trigonal SnGe4Si in P3m1, no. 156 by MACE-MPA-0 (machine-learned potential) -> lowest optical phonon frequency at Γ (imaginary shown as negative) 51.45 1/cm
tetragonal TaVIr6Al4 in I4/mmm, no. 139, -1.2% uniaxial strain along [001] by SevenNet-0 (machine-learned potential) -> lowest optical phonon frequency at Γ (imaginary shown as negative) 39.82 1/cm
rhombohedral In5As4Sb in R3m, no. 160 by PET-MAD-S 1.6 (machine-learned potential) -> lowest optical phonon frequency at Γ (imaginary shown as negative) 28.68 1/cm
hexagonal GdCuO2 in P63/mmc, no. 194, -3% biaxial strain in the (0001) plane, other dimensions held by GGA-PBEsol -> lowest optical phonon frequency at Γ (imaginary shown as negative) 16.07 1/cm
tetragonal Hf2ZrRh in P4/mmm, no. 123 by vdW-DF3-opt2 -> lowest optical phonon frequency at Γ (imaginary shown as negative) 80.69 1/cm
rhombohedral Sb2Se2Te in R3m, no. 160, +1.2% uniaxial strain along [1-100] by r2SCAN+D3(BJ) -> lowest optical phonon frequency at Γ (imaginary shown as negative) 44.00 1/cm
orthorhombic Zn5Se3Te2 in Imm2, no. 44 by SevenNet-0+D3(BJ) (machine-learned potential) -> lowest optical phonon frequency at Γ (imaginary shown as negative) 38.80 1/cm
tetragonal AgCuCdSnSe4 in I-4, no. 82 by GGA-PBEsol -> lowest optical phonon frequency at Γ (imaginary shown as negative) 34.03 1/cm